Cm AlGa3N4(010) [wurtzite (11-20)] on F-43m ZnSe(110) by r2SCAN+rVV10 -> W_sep 0.76 J/m2, shortest film–substrate distance 2.01 Å, interface dipole barrier -0.08 eV